First-principles data

With r²SCAN, we obtain for K migration by the interstitial mechanism in zinc-blende GaAs in F-43m (path: the lowest for long-range travel, charge +1) (remark: it may have changed its form; this method missed its lab check) a migration energy at +2% biaxial strain in the (001) plane for the most favorable orientation of 1.217 eV.